Calculated properties

| formula | symmetry | functional | result |
|---|---|---|---|
| SrY2Te3 | No. 71 | r2SCAN+rVV10 | density 5.77 g/cm³; energy above competing phases 58 meV/atom; cohesive energy 4.68 eV/atom; states at Fermi level 0.44 per eV per atom |
| TiNb2O | P21/m | r2SCAN+rVV10 | density 7.32 g/cm³; cohesive energy 6.64 eV/atom; states at Fermi level 0.723 per eV per atom |
| Nd2BeO3 | No. 71 | PBEsol | density 7.55 g/cm³; energy above competing phases 139 meV/atom; states at Fermi level 0.13 per eV per atom |
| Ca2CdTe3 | No. 164 | r2SCAN | density 5.12 g/cm³; cohesive energy 3.40 eV/atom |
| Zr3SeS5 | Cm | r2SCAN+rVV10 | density 4.17 g/cm³; cohesive energy 5.65 eV/atom |
| Hg2Zn3Se5 | Imm2 | r2SCAN+rVV10 | density 6.64 g/cm³; energy above competing phases 19 meV/atom; cohesive energy 2.58 eV/atom |
| CsRb2InAs2 | No. 72 | r2SCAN+rVV10 | density 4.16 g/cm³; energy above competing phases 27 meV/atom; cohesive energy 2.44 eV/atom |
| Pb6SnAs7 | No. 148 | r2SCAN | density 8.62 g/cm³; cohesive energy 2.88 eV/atom; states at Fermi level 0.398 per eV per atom |
| Sn2Ge3Te5 | R3m | r2SCAN+rVV10 | density 6.25 g/cm³; energy above competing phases 27 meV/atom; cohesive energy 3.27 eV/atom |
| Mg7B10O2 | No. 166 | r2SCAN | density 2.84 g/cm³; energy above competing phases 23 meV/atom; cohesive energy 4.93 eV/atom; states at Fermi level 0.14 per eV per atom |
| Cs3RbSnO4 | No. 14 | r2SCAN | density 4.87 g/cm³; energy above competing phases -6 meV/atom; cohesive energy 3.56 eV/atom |
| Zr4B2C2O | No. 164 | PBEsol | density 6.73 g/cm³; energy above competing phases 27 meV/atom; states at Fermi level 0.14 per eV per atom |
| RbSbS2 | C2/c | r2SCAN+rVV10 | density 3.56 g/cm³; energy above competing phases 15 meV/atom; cohesive energy 3.30 eV/atom |
| Sn2GeTe3 | P3m1 | r2SCAN | density 6.15 g/cm³; energy above competing phases 24 meV/atom; cohesive energy 3.04 eV/atom |
| VMo3N | No. 129 | r2SCAN | density 8.89 g/cm³; energy above competing phases 131 meV/atom; cohesive energy 5.68 eV/atom; states at Fermi level 0.48 per eV per atom |
| Re6RuOs | P-3m1 | r2SCAN | density 20.23 g/cm³; energy above competing phases 0 meV/atom; states at Fermi level 0.66 per eV per atom |
| MnSnGeO6 | No. 149 | r2SCAN+U | density 6.25 g/cm³; energy above competing phases 15 meV/atom |
| AlSnSbO6 | No. 149 | r2SCAN | density 6.29 g/cm³; energy above competing phases 44 meV/atom; cohesive energy 5.06 eV/atom |
| tripotassium orthovanadate | No. 198 | r2SCAN+U | density 2.73 g/cm³; energy above competing phases 17 meV/atom |
| K5InS4 | Pbca | r2SCAN+rVV10 | density 2.21 g/cm³; energy above competing phases 30 meV/atom; cohesive energy 3.20 eV/atom |
| Pt4Zn3Ga | No. 47 | optB86b-vdW | density 15.05 g/cm³; energy above competing phases 19 meV/atom; states at Fermi level 0.21 per eV per atom |
| Pb2SnO6 | C2/m | r2SCAN | density 8.27 g/cm³; energy above competing phases 56 meV/atom; cohesive energy 4.05 eV/atom |
| Ta3N | No. 167 | r2SCAN | density 15.75 g/cm³; energy above competing phases 59 meV/atom; states at Fermi level 0.56 per eV per atom |
| Ba2PbTi4SnO12 | No. 25 | r2SCAN | density 6.34 g/cm³; energy above competing phases 54 meV/atom; cohesive energy 6.09 eV/atom |
| TcRh | Pmma | r2SCAN | density 12.07 g/cm³; energy above competing phases -27 meV/atom; cohesive energy 6.05 eV/atom; states at Fermi level 0.62 per eV per atom |
| MoON | Pc | r2SCAN | density 6.16 g/cm³; cohesive energy 5.42 eV/atom; states at Fermi level 0.261 per eV per atom |
| NbSbF10 | P-1 | r2SCAN+rVV10 | density 3.94 g/cm³; energy above competing phases -6 meV/atom; cohesive energy 4.40 eV/atom |
| IrBe2 | No. 70 | r2SCAN+rVV10 | density 11.57 g/cm³; cohesive energy 5.61 eV/atom; states at Fermi level 0.502 per eV per atom |
| caesium tetrachloromercurate | No. 18 | r2SCAN+rVV10 | density 4.04 g/cm³; energy above competing phases 46 meV/atom; cohesive energy 2.78 eV/atom |
| Cu3Mg4Hg4Ga3Te14 | No. 21 | r2SCAN | density 5.83 g/cm³; energy above competing phases 30 meV/atom; cohesive energy 2.64 eV/atom |
| HfOs | No. 221 | r2SCAN | density 17.93 g/cm³; energy above competing phases -236 meV/atom; cohesive energy 8.01 eV/atom; states at Fermi level 0.13 per eV per atom |
| CsCu3O2 | No. 164 | r2SCAN | density 4.68 g/cm³; energy above competing phases -13 meV/atom; cohesive energy 3.83 eV/atom |